DFT results

| compound | symmetry | case | method | remark | result |
|---|---|---|---|---|---|
| Pt | Fm$\bar{3}$m | [011]-oriented step edge on the (100) face, no reconstruction, monolayer-high, from the (5 $\bar{1}$ 1) vicinal surface with 6.9 Å wide terraces | GGA-PBEsol | such dipoles came out smaller than the few measured ones | step dipole moment per period (positive if it lowers the work function) 0.051 D |
| holmium-doped Hf$_{0.5}$Zr$_{0.5}$O$_2$, antipolar orthorhombic phase (Pbca), 12.5% of cation sites doped, 3.12% of oxygen sites vacant as compensation | - | σ = 0, single SQS configuration, Hf$_{14}$Zr$_{14}$Ho$_4$O$_{62}$ | r2SCAN+rVV10 | - | effective coordination number of O 3.4; mean bond length of O 2.144 Å |
| a-In–Ga–Zn–O with cation ratio In:Ga:Zn = 3:2:1 | - | O atom (neighbours Ga at 1.81 Å (which has 4 O), Zn at 1.94 Å (3 O), In at 2.09 Å (5 O); 2.86 Å from the defect) at an O vacancy (charge 0; the missing O was bonded to 1 Ga and 3 Zn; nearest metals Zn at 1.6 Å, Ga at 1.7 Å, Zn at 2.3 Å, Zn at 2.5 Å and In at 3.2 Å), 1 eV broadening applied, energy calibrant: measured ZnO peak | r2SCAN with a full core hole | such values missed their lab check; a learned potential made the glass | onset of the O K-edge absorption (where the cross-section reaches 0.25 Mb) 532.24 eV; centroid of the O K-edge absorption (over 528 to 548 eV) 538.58 eV; peak energy of the O K-edge absorption (1st of 3 peaks) 534.2 eV; peak energy of the O K-edge absorption (2nd of 3 peaks) 537.6 eV; peak energy of the O K-edge absorption (3rd of 3 peaks) 544.3 eV |
| CSi | P6$_3$mc | B interstitial at the Si-core 30° basal Shockley partial dislocation, 4H polytype, Burgers vector 1/3⟨1-100⟩, line along ⟨11-20⟩, glide plane (0001), core structure: glide set, with its core atoms paired along the line, one defect per 12.3 Å of line | r²SCAN | - | distance from B to its nearest atom (in the bulk, charge +1) 1.74 Å; Löwdin charge of B (in the bulk, charge +1) -0.25 e |